Relaxed structures from a DFT study of the aqueous equilibrium [AsO2(H3SiO4)(OH)]⁻ + H4SiO4 ⇌ [AsO2(H3SiO4)2]⁻ + H2O; ligand, in any protonation state: silicate

They can include metastable forms and fragments. Learned potentials proposed many of the starting structures.

A dissolved species (1 As, 6 H, 10 O and 2 Si atoms, charge -1, singlet), relaxed in B3LYP-D4 in a continuum of water:
19
pbc="F F F"
As -0.771 -0.231 -1.797
O 0.323 -1.486 -1.193
Si 0.423 -2.132 0.33
O -1.068 -2.069 0.991
O 0.86 -3.698 0.259
O 1.551 -1.329 1.189
O -1.591 1.983 0.631
Si -0.05 2.084 0.115
O 0.12 1.22 -1.273
O 0.264 3.664 -0.104
O 1.034 1.398 1.148
O -2.133 -0.294 -0.827
O -0.809 -0.279 -3.436
H 1.184 3.962 -0.175
H 1.793 -3.928 0.136
H 1.147 1.774 2.036
H 1.462 -0.349 1.226
H -1.687 -1.483 0.488
H -2.052 1.191 0.257

A dissolved species (1 As, 8 H, 11 O and 2 Si atoms, charge -1, singlet), relaxed in B3LYP-D4 in a continuum of water:
22
pbc="F F F"
As 0.297 0.527 0.147
O 1.538 0.175 -1.254
Si 1.755 -1.076 -2.26
O 0.855 -2.346 -1.749
O 3.33 -1.532 -2.386
O 1.344 -0.56 -3.765
O -0.716 1.204 1.53
Si -2.082 0.719 2.256
O -3.244 1.794 1.805
O -1.957 0.704 3.895
O -2.426 -0.819 1.823
O -0.488 -0.963 0.042
O -0.24 1.925 -0.803
O 1.702 0.774 1.199
H -1.974 1.551 4.364
H 0.227 -2.016 -1.041
H -4.117 1.726 2.221
H 3.726 -1.997 -1.634
H -1.781 -1.093 1.108
H 1.525 -1.144 -4.517
H 2.491 0.556 0.672
H 0.235 1.892 -1.653

A dissolved species (1 As, 6 H, 10 O and 2 Si atoms, charge -1, singlet), relaxed in B3LYP-D4 in a continuum of water:
19
pbc="F F F"
As -1.53 0.184 -1.447
O -0.288 -0.987 -0.921
Si -0.29 -2.02 0.356
O -1.805 -2.162 0.929
O 0.206 -3.518 -0.041
O 0.761 -1.318 1.412
O 0.721 1.42 1.378
Si 0.614 2.07 -0.11
O -0.763 1.682 -0.906
O 0.512 3.692 0.052
O 1.847 1.584 -1.073
O -2.864 -0.091 -0.494
O -1.601 0.192 -3.091
H 1.188 4.159 0.565
H 1.151 -3.692 -0.167
H 2.748 1.584 -0.716
H 0.991 -1.764 2.242
H -2.407 -1.459 0.567
H 0.809 0.442 1.466

A dissolved species with 12 outer waters (1 As, 30 H, 22 O and 2 Si atoms, charge -1, singlet), relaxed in B3LYP-D4 in a continuum of water:
55
pbc="F F F"
As -0.97 -0.337 -2.069
O -0.051 -1.504 -1.124
Si 0.573 -1.545 0.397
O -0.635 -1.349 1.483
O 1.319 -2.982 0.499
O 1.679 -0.363 0.639
O -1.96 2.439 0.423
Si -0.498 2.369 -0.283
O -0.396 1.165 -1.394
O -0.154 3.765 -1.043
O 0.629 2.023 0.852
O -2.59 -0.555 -1.76
O -0.431 -0.423 -3.631
H 0.761 3.778 -1.438
H 1.748 -3.206 1.382
H 0.512 2.289 1.813
H 1.321 0.56 0.8
H -1.574 -1.583 1.183
H -2.774 2.202 -0.118
O -3.04 -1.807 0.578
H -2.939 -1.34 -0.296
H -3.668 -1.268 1.084
O 2.371 -3.314 2.901
H 1.581 -3.045 3.426
H 2.942 -2.51 2.882
O -2.363 0.043 -5.532
H -2.708 0.927 -5.34
H -1.693 -0.119 -4.824
O 0.192 2.526 3.4
H 0.861 2.111 3.964
H -0.575 1.898 3.388
O 3.742 -0.933 2.454
H 3.056 -0.64 1.814
H 3.696 -0.291 3.179
O -0.031 -2.433 4.005
H 0.055 -1.705 4.639
H -0.332 -2.007 3.172
O -1.889 0.874 2.798
H -2.071 1.421 2.004
H -1.389 0.114 2.436
O 2.892 0.769 -1.731
H 3.84 0.567 -1.747
H 2.556 0.334 -0.921
O 0.299 -5.172 -0.907
H 0.671 -4.429 -0.383
H 0.377 -5.943 -0.325
O -3.966 1.653 -1.086
H -3.524 0.812 -1.382
H -4.741 1.372 -0.577
O 2.359 3.469 -1.989
H 2.992 3.938 -1.425
H 2.576 2.51 -1.873
O 0.705 1.884 -4.625
H 0.354 1.925 -5.526
H 0.301 1.067 -4.244
